Simulation summary

DFT (r2SCAN) gives tetragonal FeRh4Al5 [P4/mmm] a density of 7.79 g/cm³, an energy above competing phases of 10 meV/atom, a cohesive energy of 5.41 eV/atom and a states at Fermi level of 0.23 per eV per atom. r2SCAN+rVV10 predicts that MgZnSeS [P3m1] has a bulk modulus of 64 GPa. DFT (r2SCAN) gives Zr2GaN [P63/mmc] a density of 6.86 g/cm³, an energy above competing phases of 69 meV/atom, a cohesive energy of 6.02 eV/atom and a states at Fermi level of 0.31 per eV per atom. DFT (r2SCAN) predicts that a (11-20)-oriented surface of trigonal MnFeGe [P-3m1] has a surface energy of 1.39 J/m2. derived from ABINIT (r2SCAN) and from the RPA on formation and cohesion (on r2SCAN's orbitals) predicts that hexagonal ordered Hf0.25Ti0.75 [P63/mmc] has a disagreement between the RPA's formation energy and the functional's of 0.02 eV per atom. DFT-PBEsol gives orthorhombic Sr6Ni [Cmcm] a bulk modulus of 15 GPa. DFT (r2SCAN) predicts that rock-salt rubidium fluoride [Fm-3m] (spin polarisation off) has a theoretical band gap of 6.36 eV. In the lab, RbF (rock salt, Fm-3m) shows a band gap of 10.3 eV (mostly low-temperature values). PBEsol+DMFT at 600 K with a fixed double counting, paramagnetic gives Fe2B7 [Pbam] a paramagnet's gap by DMFT of 0.0 eV, a mass enhancement by DMFT of 1.52, an electronic heat capacity coefficient γ by DMFT, per formula unit of 18.7 mJ/(mol K²), a largest instantaneous local moment along one axis by DMFT of 1.74 μB and a paramagnet's largest lasting local moment along one axis by DMFT of 0.40 μB. DFT (r2SCAN) predicts that Sr2Mg3H10 [C2/m] has a bulk modulus of 45 GPa. r2SCAN+rVV10 gives 2H-niobium disulfide [P63/mmc] a theoretical band gap of 0.15 eV. In the lab, NbS2 (P63/mmc) shows a band gap of 0 eV (2H, a metal, no gap). r2SCAN+U predicts that monoclinic V12O29 [C2/m] has a volume of 12.2 Å³/atom. hybrid DFT (HSE06) predicts that antiperovskite Mg3AsN [Pm-3m] has a theoretical band gap of 2.31 eV. DFT (r2SCAN) predicts that a (010)-oriented surface of monoclinic Hf3SnO8 [P2] has a surface energy of 1.48 J/m2. DFT (r2SCAN) predicts that orthorhombic SrAl2Se4 [Cccm] has an energy of formation of -1.48 eV/atom. PBEsol+DMFT at 600 K gives tetragonal Ba2Ti5O9 [P4/mmm] a magnetic ions' share of the states at the poorer edge of the gap by DMFT, taken as 0 if there is no gap or a wide band sets it of 0.00 %. DFT (r2SCAN) gives monoclinic Sc6Sb5Se [C2/m] a ratio of the density of states at the Fermi level to its mean on the emptier side of 1.08 and a mean density of states on the emptier side of 0.21 per eV per atom.